CdZnO2 (I-42d) | DFT-HSE06 | formation energy: -1.3 eV per atom
Na2InO2F (P-3m1), temperature: 300 | Boltzmann equation in PET-MAD (on a structure that the potential relaxed and DFT didn't) | isotropic average of the lattice thermal conductivity κl at room temperature from MLP-based BTE calculations: 8.10 W m⁻¹ K⁻¹ | lattice thermal conductivity along the most conductive direction at room temperature from the Boltzmann transport equation with a machine-learned potential: 10.60 W m⁻¹ K⁻¹ | lattice thermal conductivity along the least conductive direction at room temperature (BTE, machine-learned potential): 3.10 W m⁻¹ K⁻¹ | max/min LTC anisotropy at room temperature (MLIP-BTE): 3.37 | average isotopically pure lattice thermal conductivity at room temperature (BTE, machine-learning potential): 8.10 W m⁻¹ K⁻¹ | MLIP-BTE average phonon linewidth normalized by frequency at room temperature: 2.7 %
NaLaZrO4 (Pnma) | DFT-r2SCAN | crystallographic density Dx: 5.37 g/cm^3 | decomposition energy (negative if stable): 31 meV per atom | atomisation energy per atom: 6.47 eV per atom
orthorhombic La₂WO₆ (Ccce, #68) | DFT-r2SCAN (remark: without LO-TO splitting) | top zone-centre optical mode: 918 cm^-1
monoclinic Li₃(N₃)Cl₂ (C2/m, #12) | DFT-r2SCAN | mean atomic volume: 14 Å³ per atom
tetragonal AgGaSiSe₄ (I4̄, #82) | DFT-r2SCAN | mean atomic volume: 25 Å³ per atom
cubic LiIr₂Sn (Fm3̄m, #225) | DFT-r2SCAN | resistivity ρ at 300 K: 3 micro-ohm cm
zinc-blende GeSi | r²SCAN+rVV10 | formation energy: 0.0 eV per atom
scheelite-type SrZnF₄, temperature: 300 | DFT-r2SCAN | r2SCAN BTE 4ph share of heat-carrying phonon scattering at room temperature: 18 % | phonon mean free path at 50% cumulative lattice thermal conductivity at room temperature (BTE, r2SCAN): 6.4 nm
hexagonal Y₃Ge₅ (P6̄2c, #190) | DFT-r2SCAN | calculated band gap: 0.0 eV
cubic GeS (Fm3̄m, #225) | r²SCAN+rVV10 | crystallographic density Dx: 4.49 g/cm^3 | atomisation energy per atom: 3.75 eV per atom | total DOS at the Fermi energy: 0.003 per eV per atom; vs measured: GeS (Pnma): cohesive energy = 715 kJ/mol (heats of formation); GeS (amorphous): density = 3.31 g/cm³ (red-brown form, specific gravity)
monoclinic Ba₂N₂Cl (C2/c, #15) | r²SCAN+rVV10 | net magnetization: 0.0 Bohr magnetons per atom